Computed values

Re substituting for Zr in barium zirconate (BaZrO3) (I4/mcm, tetragonal) (sublattice concentration 1/6) was studied in BEEF-vdW (remark: doubtful: it includes the strain energy of another functional's geometry), where its substitution energy E_sub equals 6.70 eV.

Within PBEsol, P substituting for C (site 2 of 3) in W4Ti4C5 (R3m, rhombohedral) (sublattice concentration 1/10) is found to have a substitution energy E_sub of 1.79 eV.

O substituting for N in KTaN2 (I-42d) (1 in 16) was studied in BEEF-vdW (remark: doubtful: it includes the strain energy of another functional's geometry), where its substitution energy E_sub equals -1.35 eV.

Within r²SCAN, Hg substituting for In (site 2 of 2) in In3PtMg12 (P4/mmm, tetragonal) (sublattice concentration 1/6) is found to have a substitution energy E_sub of -0.15 eV.

Cd substituting for Al (site 2 of 3) in Y2MnPt3Al4 (C222) (1 in 12) was studied in r²SCAN+rVV10 (remark: doubtful: it includes the strain energy of another functional's geometry), where its substitution energy E_sub equals 1.52 eV.

Al substituting for Ge (site 6 of 6) in Ge11C (C2, monoclinic) (sublattice concentration 1/22) was studied in LDA (remark: doubtful: it includes the strain energy of another functional's geometry), where its substitution energy E_sub equals -0.23 eV.

Within SevenNet-0 (machine-learned potential), O substituting for F in a sheet of AcFBrI (sublattice concentration 1/9) is found to have a substitution energy E_sub of 1.07 eV.

Within PBEsol, Ga substituting for Hg (site 3 of 3) in Hg3Zn5S6Se2 (P3m1) (1 in 9) is found to have a substitution energy E_sub of -0.34 eV.

Sn substituting for Ge (4-fold site) in Ca2PtGe2 (C2/m) (1 in 12) was studied in HSE06, where its substitution energy E_sub equals 0.04 eV.

Within PBEsol, Si substituting for O (next to 2 Mo and 1 Zn) in Mo3Zn2O8 (P63mc, hexagonal) (sublattice concentration 1/16) (remark: doubtful: the reference from which the result counts may be unsound) is found to have a substitution energy E_sub of 3.80 eV.

Within r²SCAN, Zn substituting for Ge (7-fold site) in Al6PtY2Ge4 (R-3m, rhombohedral) (sublattice concentration 1/16) is found to have a substitution energy E_sub of 0.93 eV.

Co substituting for Pd (12-fold site) in Pd5La3Si (C2/m, monoclinic) (sublattice concentration 1/20) was studied in r²SCAN, where its substitution energy E_sub equals 1.51 eV.

Within optPBE-vdW, As substituting for Ge (site 9 of 11) in SnGe11 (P1) (1 in 33) (remark: doubtful: it includes the strain energy of another functional's geometry) is found to have a substitution energy E_sub of 0.44 eV.

Se substituting for P (site 2 of 3) in Ga4NP3 (R3m) (1 in 12) was studied in PBEsol, where its substitution energy E_sub equals 0.02 eV.

Zn substituting for Ga (4-fold site) in Ga4AlN3P2 (C2) (1 in 12) was studied in r²SCAN+D3(BJ), where its substitution energy E_sub equals 1.45 eV.

Within PBEsol, Pd substituting for Rh in La3Ir7Rh2 (C2/m) (1 in 6) is found to have a substitution energy E_sub of -0.19 eV.

Within LDA, Cd substituting for In (12-fold site) in In5CoHf (P4/mmm, tetragonal) (sublattice concentration 1/20) (remark: doubtful: it includes the strain energy of another functional's geometry) is found to have a substitution energy E_sub of -0.25 eV.

Within MS-B86bl, Fe substituting for vanadium in CV2 (P-3m1, trigonal) (sublattice concentration 1/18) (remark: doubtful: it includes the strain energy of another functional's geometry) is found to have a substitution energy E_sub of 1.41 eV.

W substituting for Zr in TaZr3Ca4N8 (R-3m, rhombohedral) (sublattice concentration 1/6) was studied in r²SCAN, where its substitution energy E_sub equals 3.93 eV.

Cu substituting for Zn (next to 4 Te) in ZnHgSeTe (P-4m2, tetragonal) (sublattice concentration 1/8) was studied in HSE06 (remark: doubtful: it includes the strain energy of another functional's geometry), where its substitution energy E_sub equals 1.23 eV.

Li substituting for Mg (12-fold site) in Ag4YMg8 (C2/m, monoclinic) (sublattice concentration 1/16) was studied in SOGGA (remark: doubtful: it includes the strain energy of another functional's geometry), where its substitution energy E_sub equals 0.09 eV.

Within HSE06, W substituting for Ti in Ag4Ti (C2/m, monoclinic) (sublattice concentration 1/6) is found to have a substitution energy E_sub of 3.67 eV.

Within HSE06, Cu substituting for Pt in PdPt6CaSr2B2 (C2/m, monoclinic) (sublattice concentration 1/18) (remark: doubtful: it includes the strain energy of another functional's geometry) is found to have a substitution energy E_sub of 1.34 eV.

Se substituting for O in delafossite copper indium oxide (sublattice concentration 1/14) was studied in r²SCAN+rVV10, where its substitution energy E_sub equals 3.42 eV.